We ran r²SCAN+rVV10 on a freestanding (-101)-oriented monoclinic HfO2 (P21/c) thin film with a thickness of 8 cation layers (relaxed in-plane lattice parameters, as-cut surface areas, clean surfaces) (remark: not checked against measurements) and found that its cation interlayer distance d_1,2, counted from the surface and averaged over the two sides of the slab is 1.786 Å, its cation interlayer distance d_2,3, counted from the surface and averaged over the two sides of the slab is 1.960 Å, its cation interlayer distance d_3,4, counted from the surface and averaged over the two sides of the slab is 1.988 Å and its cation interlayer distance d_4,5, counted from the surface and averaged over the two sides of the slab is 1.946 Å.
When a freestanding Hf0.5Zr0.5O2 membrane with (010) faces and 2 cation layers, derived from the centrosymmetric Pbcn polymorph (4.9 x 5.7 x 5.2 Å reference cell for hkl, interleaved Hf and Zr planes, uncovered surfaces) is calculated with r²SCAN+rVV10 (remark: not checked against measurements; it may have no barrier to the lower form; only metastable), the out-of-plane distance between metal-ion layers 1 and 2, numbered from the termination with the higher vacuum level is 2.820 Å.
When a free-standing (100) film of 3 cation layers cut from antipolar orthorhombic (Pbca) ZrO2 (indexed on a 10.1 × 5.3 × 5.1 Å cell, bare) is calculated with r²SCAN+rVV10 (remark: not checked against measurements; it may have no barrier to the lower form; only metastable), the out-of-plane distance between metal-ion layers 1 and 2, numbered from the termination with the higher vacuum level is 2.657 Å and the out-of-plane distance between metal-ion layers 2 and 3, numbered from the termination with the higher vacuum level is 2.326 Å.